- K4ZnSb2 (11-20) surface (R-3m, no. 166), 5.9 Å film: HSE theoretical VBM–CBM gap 1.23 eV
- ordered Hf0.75Ti0.25O2 (P-43m, no. 215), P-on-O substitution (3-fold site), 1 in 16: LAK net magnetic moment of the simulation cell (spin only) 1 Bohr magnetons, largest atomic spin magnetic moment 0.306 Bohr magnetons